DFT results

At the harmonic transition-state theory on RPBE//rev-vdW-DF2 level, the reaction Ta(NH3)Cp(CO)2* → TaCp(CO)2* + NH3* on N-terminated ε-TaN(10-11) (remark: the barrier may be far too high, as the path may not begin at the reactant's lowest pose; only an estimate, as no saddle converged) shows a log10 of the site-normalized backward rate constant in s⁻¹ at unit coverages, 300 °C of 2.4. According to B3LYP-D4/C-PCM, the Si–N bond-breaking reaction between H3PO4 and Si(OH)3-NHSiF3 (silicon nitride in the cluster approximation) under aqueous conditions (with 3 extra explicit water molecules and 1 M etchant, via an associative route) (remark: this method missed its lab check; ωB97M-V's Si-N barriers are far below those from measured etch rates) has a Gibbs free energy rise ΔG (25 °C, between the two barrier-defining points of ωB97M-V) of 64.3 kJ mol⁻¹. According to transition-state theory on r²SCAN+rVV10, one NO molecule in Si42C10O64 model of amorphous silicon oxycarbide containing 9 at.% carbon and no hydrogen (remark: not checked against measurements; the glass is a bond-switching model; the search can miss sites where the gas takes an electron or reacts; uncertain by an order of magnitude or more; a real film may be far more permeable; in some cells what the saddle joins is unconfirmed, or the top is approximate, as no saddle converged, or the barrier is only a lower bound for its path) has a log10 permeability in mol/(m s Pa) at 25 °C (dilute-gas limit, median of 5 cells) of -20.8, a log10 permeability in mol/(m s Pa) at 200 °C (dilute-gas limit, median of 5 cells) of -18.8, a log10 permeability in mol/(m s Pa) at 400 °C (dilute-gas limit, median of 5 cells) of -17.7 and a log10 permeability in mol/(m s Pa) at 900 °C (dilute-gas limit, median of 5 cells) of -16.5. At the PBEsol + dilute-defect thermodynamics with r²SCAN vibrations level, an aluminum-on-nickel antisite defect in Al3Ni2 in P-3m1, no. 164 (remark: not checked against measurements) shows a log10 of the equilibrium defect concentration per lattice site at 400 °C in the stoichiometric crystal of -4.3, a log10 of the equilibrium defect site fraction (per lattice site) at 400 °C, 0.2 at.% Al excess of -2.7 and a log10 of the equilibrium defect site fraction (per lattice site) at 400 °C, 0.2 at.% Ni excess of -6.7. At the r²SCAN-D4//ωB97X-D3(BJ) level, gaseous SiMeCl3 (name: trichloro(methyl)silane) (remark: not checked against measurements) shows an IE_v of 10.87 eV, an adiabatic IE of 10.43 eV and a vertical detachment energy of the anion of 2.52 eV. At the DFT (r2SCAN) level, an O atom (bonded to 2 Ga and 2 Zn; 2.66 Å from the defect) at an O vacancy holding two H (charge 0; as two H on metals; the missing O was bonded to 2 Ga and 2 Zn; nearest metals Zn at 1.8 Å, Ga at 2.0 Å, Ga at 2.1 Å, Zn at 2.3 Å and Ga at 3.3 Å) in amorphous Ga-Zn oxide (Ga:Zn = 5:1) (remark: not checked against measurements; a learned potential made the glass; with the core hole its sign may differ) shows an O 1s XPS binding energy shift (initial-state approximation) referenced to the mean of all O sites in the defect-free film of -0.55 eV and an O 1s binding energy shift in the initial-state approximation, relative to the same atom without the defect of -0.02 eV. According to r²SCAN+rVV10, AlN(10-10), with one NH2 on each top Al and one H on each top N, after replacing 1.1 NH2 per nm² by Cl (lateral cell area of 0.93 nm²) has a valence band maximum of the slab's upper half relative to vacuum of -5.60 eV and a vacuum-referenced CBM projected on the upper half of the slab of -1.21 eV. At the ωB97M-V//ωB97X-D3(BJ) level, gaseous PtI4⁻ (anion of: platinum tetraiodide) shows a ground state multiplicity M of 2. According to ωB97M-V//ωB97X-D3(BJ), gaseous SnH2(OMe)⁺ (cation of: dihydrido(methoxo)tin) has a ground state multiplicity M of 1. At the ωB97M-V//ωB97X-D3(BJ) level, the loss of I⁻ from GaH2I on gas-phase electron attachment to leave neutral GaH2 (remark: not checked against measurements) shows a thermochemical threshold at 0 K of 0.27 eV. At the RPBE + defect scattering theory level, a substitutional chromium dopant in Rh in Fm-3m, no. 225 (remark: it's magnetic in only some functionals) shows a dρ_0/dc (c → 0) of 1.41 μΩ cm per at.%. At the LAK on r²SCAN geometries level, an O atom (of a hydroxyl; neighbours Ga at 1.99 Å (which has 5 O), Zn at 2.01 Å (4 O), Zn at 2.18 Å (5 O); H at 0.979 Å; 0.98 Å from the defect) at interstitial H (charge +1; as a hydroxyl; nearest metals Zn at 2.4 Å, Ga at 2.5 Å, Zn at 2.7 Å, Zn at 2.7 Å and Zn at 2.7 Å) in In-Ga-Zn oxide (amorphous, 1:1:4 metal atomic ratio) (remark: such values missed their lab check; a learned potential made the glass; includes a lasting rearrangement of the glass) shows a C_Q(¹⁷O) of -6.37 MHz and a quadrupole asymmetry parameter η of 0.10. According to r²SCAN on r²SCAN+rVV10 geometries, the reaction Si-O + HCl → Si-Cl + H-O of one molecule with one Si-O bond in phosphosilicate glass (PSG) with P:Si = 1:8 (Si32P4O74 model) (attack at the Si of one SiO4 unit, 1.63 Å bond picked for low final-state energy, leaving O shared by 2 Si with a bridging angle of 137°) (remark: barely checked against measurements; the glass is a bond-switching model; probably about 0.2 eV too low, to judge by coupled cluster on molecules) has a transition state energy ETS (referenced to the free gas and pristine glass) of 2.46 eV. According to DFT-PBEsol, Cu in Fm-3m, no. 225 (constant negative pressure, P = −2 GPa) has a lattice constant a of 3.578 Å. When Cu (fcc, Fm-3m) at ambient pressure is measured, a = 3.61 Å (298 K). According to DFT (r2SCAN), an O atom (bonded to 4 In; 3.48 Å from the defect) at interstitial H (charge -1; as a hydroxyl; nearest metals In at 2.3 Å, In at 2.6 Å, In at 2.7 Å, In at 2.8 Å and In at 3.0 Å) in amorphous-phase In2O3 (remark: such values missed their lab check; a learned potential made the glass; it may ionize in a larger cell; metals trap two of the electrons, and in HSE06 such forms are almost never as stable as charge +1; includes a lasting rearrangement of the glass) has a C_Q(¹⁷O) of -1.16 MHz and a quadrupole asymmetry parameter η of 0.49. According to transition-state theory with Eckart tunneling on ωB97M-V//ωB97X-D3(BJ), the gas-phase abstraction Ru(C2H5)Cp(CO)2 + CH3 → Ru(C2H4)Cp(CO)2 + CH4 (remark: not checked against measurements) has a common logarithm of the high-pressure limiting rate coefficient in cm³ molecule⁻¹ s⁻¹ at 100 °C of -18.5, a common logarithm of the high-pressure limiting rate coefficient in cm³ molecule⁻¹ s⁻¹ at 200 °C of -17.6, a common logarithm of the high-pressure limiting rate coefficient in cm³ molecule⁻¹ s⁻¹ at 300 °C of -16.8 and a common logarithm of the high-pressure limiting rate coefficient in cm³ molecule⁻¹ s⁻¹ at 400 °C of -16.3. According to HSE06 on r²SCAN geometries, an In atom (bonded to 4 O; to 5 O without the defect; 3.42 Å from the defect) at interstitial H (charge +1; as a hydroxyl; nearest metals Ga at 2.3 Å, Ga at 2.5 Å, In at 2.7 Å, In at 3.1 Å and In at 3.3 Å) in non-crystalline In-Ga oxide of metal composition In:Ga = 2:1 (remark: such values missed their lab check, which had only other elements; a learned potential made the glass; includes a lasting rearrangement of the glass) has a C_Q(¹¹⁵In) of 311 MHz. At the RPBE level, Mo in Im-3m, no. 229 (relaxed [100] tensile loading at a fixed hydrostatic pressure of 4 GPa, with the pressurized crystal as the stress and strain reference) shows a σ_true at 12.5% tensile strain of 28.5 GPa, a σ_true at 13.8% tensile strain of 28.1 GPa and a σ_true at 15% tensile strain of 26.8 GPa. At the r²SCAN+rVV10 level, a 6-atom Pd cluster on Ru(0001), with a quarter layer of O in hcp hollows (2×2) (lowest heaped or upright form) (remark: the slab's magnetism may be an artefact) shows a shortest intracluster Pd–Pd distance of 2.57 Å, a d_min to surface Ru of 2.61 Å, a cluster charge by Bader (QTAIM) partitioning of -0.28 e, a net Hirshfeld spin moment of the cluster of 0.0 μ_B and a cluster–support adhesion energy, E_adh (gas-phase cluster fixed in the adsorbed geometry as reference, positive for binding) of 11.79 eV. According to transition-state theory on optB88-vdW//r²SCAN+rVV10, methoxo(methyl)bis(methylcyclopentadienyl)hafnium adsorbed on a full inhibitor layer of butanethiol (bound by BuSH + OH* → C4H9S* + H2O; 3.3 per nm²), less one molecule per cell, on non-crystalline HfO2 with 6.7 surface OH groups per square nanometer (lateral cell area: 1.19 nm²) (remark: not checked against measurements; one patch of a glass that a learned potential made; with estimated vibrations) has an Arrhenius Ea for molecular desorption at 250 °C of 1.09 eV, a log10 k_des (k_des in s⁻¹) for desorption of the intact molecule at 150 °C of 5.8, a log10 k_des (k_des in s⁻¹) for desorption of the intact molecule at 250 °C of 8.3 and a log10 k_des (k_des in s⁻¹) for desorption of the intact molecule at 350 °C of 9.9. According to HSE06-D3//r²SCAN+rVV10, BCl3 adsorbed on bare GaN(10-10) (coverage 1.01 per nm², reacted: split into BCl2 (on N) and Cl (on Ga), 1 B-Cl bond opened) (remark: not checked against measurements; other products may be lower) has an energy of reactive adsorption from the gas phase, negative for exothermic adsorption of -3.46 eV. At the hybrid DFT (HSE06) level, H migration by the interstitial mechanism in zinc-blende CdTe in F-43m (path: the lowest for long-range travel, charge +1) (remark: not checked against measurements) shows a ΔP_min, lowest principal value of the transition-state elastic dipole tensor less the orientational average of the ground-state one (P > 0 for expansion) of -6.3 eV, a middle principal value of the elastic dipole difference between the transition state and the orientational average of the ground state, positive for expansion of -1.3 eV and a ΔP_max, largest principal elastic dipole of the transition state after subtracting the orientation-averaged ground-state dipole (positive for dilatation of the crystal) of -1.1 eV. At the rev-vdW-DF2 level, atomic Cl on Si-terminated PtSi(011) (axes b < a < c) shows a minimum bond length from adsorbed-species chlorine to surface silicon of 2.07 Å. At the DFT (r2SCAN) level, an O atom (neighbours Zn at 2.03 Å (which has 4 O), In at 2.14 Å (5 O), In at 2.15 Å (6 O), In at 2.26 Å (4 O); 3.28 Å from the defect) at an O vacancy holding one H (charge 0; as H on metal; the missing O was bonded to 2 In, 1 Ga and 1 Zn; nearest metals In at 1.7 Å, Zn at 1.9 Å, Ga at 2.5 Å, In at 2.7 Å and Zn at 3.9 Å) in In-Ga-Zn oxide (amorphous, 1:2:1 metal atomic ratio) (remark: a learned potential made the glass; this form is never the stable one in HSE06) shows a s contribution to the local spin moment in the PAW sphere of 0.006 electrons and an on-site p spin magnetisation within the PAW radius of 0.051 electrons.